Simulation summary

Ru2CoAg (space group Pmmm) by LAK (remark: doubtful) => mean Fermi velocity ⟨v_F⟩ 4.510 10⁵ m/s
ordered TiSi0.5Ge0.5 (space group P-6m2) by r2SCAN => mean Fermi velocity ⟨v_F⟩ 3.783 10⁵ m/s
ordered Zr0.5Ti0.5Ge (space group R-3m) by rev-vdW-DF2 (remark: doubtful) => mean Fermi velocity ⟨v_F⟩ 3.675 10⁵ m/s
NiCu (space group Pm-3m) by PBE => mean Fermi velocity ⟨v_F⟩ 2.122 10⁵ m/s, maximum local spin moment 0.176 μB, energy relative to the P-6m2 phase 58.44 meV per atom
beta-PdCu, 6 GPa by PBEsol => mean Fermi velocity ⟨v_F⟩ 3.749 10⁵ m/s, polarization-averaged intraband plasma energy 6.090 eV, ⟨ρλ⟩ (orientational average) 8.432 10⁻¹⁶ Ω m²
α′-Ag3In (space group Pm-3m), ε_biax = +1.6% in the (111) plane, all other strains zero by PBE+D3(BJ) => mean Fermi velocity ⟨v_F⟩ 11.92 10⁵ m/s, strain-induced change in total energy 5.170 meV per atom, mean in-plane stress (negative in compression) 2.900 GPa
MnFePtNi (space group Pmmm) by PBEsol (remark: doubtful) => mean Fermi velocity ⟨v_F⟩ 2.951 10⁵ m/s
WAs2 (space group I4/mmm) by vdW-DF-C09 (remark: doubtful) => mean Fermi velocity ⟨v_F⟩ 5.136 10⁵ m/s
FeAu3 (space group Pm-3m) by r2SCAN (remark: not the ground state; doubtful) => mean Fermi velocity ⟨v_F⟩ 2.586 10⁵ m/s
CoAgAl (space group I4mm), +1.6% [001] uniaxial strain by rev-vdW-DF2 => mean Fermi velocity ⟨v_F⟩ 4.498 10⁵ m/s, strain-induced change in total energy 0.767 meV per atom, uniaxial normal stress (compression negative) 1.066 GPa
L12 Ni3Pt (space group Pm-3m) by rVV10 (remark: doubtful) => mean Fermi velocity ⟨v_F⟩ 2.283 10⁵ m/s
La2ScNb (space group Pmm2) by PBE (remark: doubtful) => mean Fermi velocity ⟨v_F⟩ 2.441 10⁵ m/s
MgPb (space group Pmma), under biaxial strain of -1.5% in the (001) plane by PBE => mean Fermi velocity ⟨v_F⟩ 10.99 10⁵ m/s, strain-induced change in total energy 1.672 meV per atom, mean in-plane stress (negative in compression) -0.994 GPa
HfMoN2 (space group P-3m1) by PBEsol (remark: doubtful) => mean Fermi velocity ⟨v_F⟩ 3.458 10⁵ m/s
InBBi2 (space group R3m) by PBEsol (remark: doubtful) => mean Fermi velocity ⟨v_F⟩ 6.824 10⁵ m/s
L12 Pd3Au (space group Pm-3m) by LDA (remark: doubtful) => mean Fermi velocity ⟨v_F⟩ 2.438 10⁵ m/s
Fe3Co (space group Pm-3m), fixed Fe3Pt cell by revPBE (remark: doubtful) => mean Fermi velocity ⟨v_F⟩ 2.254 10⁵ m/s
Co2GaSn (space group P4/mmm), at 6 GPa by LDA => mean Fermi velocity ⟨v_F⟩ 4.363 10⁵ m/s, maximum local spin moment 0.701 μB
SnIn (space group C2/m), fixed AgIn cell by PBE+D3(BJ) (remark: doubtful) => mean Fermi velocity ⟨v_F⟩ 14.55 10⁵ m/s
ZrN (space group P6_3/mmc), ε_biax = -1.5% in the (0001) plane, all other strains zero by r2SCAN (remark: doubtful) => mean Fermi velocity ⟨v_F⟩ 4.771 10⁵ m/s
rocksalt CdTe, under biaxial strain of +1% in the (001) plane by LDA => mean Fermi velocity ⟨v_F⟩ 5.557 10⁵ m/s
L12 NaPb3 by LDA (remark: doubtful) => mean Fermi velocity ⟨v_F⟩ 6.052 10⁵ m/s
TiTaRu2 (space group Fm-3m) by PBEsol => mean Fermi velocity ⟨v_F⟩ 3.550 10⁵ m/s
AuCu3-type ScIn3 (space group Pm-3m) by PBE (remark: doubtful) => mean Fermi velocity ⟨v_F⟩ 6.083 10⁵ m/s
hcp Mg (space group P6_3/mmc) by BLYP => mean Fermi velocity ⟨v_F⟩ 10.24 10⁵ m/s, VRH shear modulus G 17.52 GPa, Young's modulus (Voigt–Reuss–Hill average) 44.47 GPa, single-crystal elastic constant C11 53.57 GPa, single-crystal elastic constant C12 19.34 GPa, single-crystal elastic constant C13 21.21 GPa; vs measured: shear modulus 17 GPa (298 K, annealed), Young's modulus 43.6 GPa, C11 59.74 GPa (single crystal, 298 K, adiabatic, ultrasonic pulse), C12 24.9 GPa (single crystal), C13 21.7 GPa
CuF (space group F-43m) by PBEsol => mean Fermi velocity ⟨v_F⟩ 1.126 10⁵ m/s
ordered Hf0.5Zr0.5N (space group P4/mmm) by r2SCAN (remark: doubtful) => mean Fermi velocity ⟨v_F⟩ 10.58 10⁵ m/s
NiAg (space group P4/mmm), fixed NiCu cell by LDA => mean Fermi velocity ⟨v_F⟩ 3.893 10⁵ m/s, maximum local spin moment 0.000 μB
CsCl-type MgPd by LDA (remark: doubtful) => mean Fermi velocity ⟨v_F⟩ 6.083 10⁵ m/s
full-Heusler Co2FeGe by WC => mean Fermi velocity ⟨v_F⟩ 2.587 10⁵ m/s, maximum local spin moment 2.763 μB
ordered PtSb0.5As0.5 (space group P-6m2), ε_biax = +2% in the (0001) plane, all other strains zero by PBEsol => mean Fermi velocity ⟨v_F⟩ 7.127 10⁵ m/s, strain-induced change in total energy 14.43 meV per atom, mean in-plane stress (negative in compression) 5.772 GPa
RuCoAl2 (space group Fm-3m) by r2SCAN => mean Fermi velocity ⟨v_F⟩ 6.270 10⁵ m/s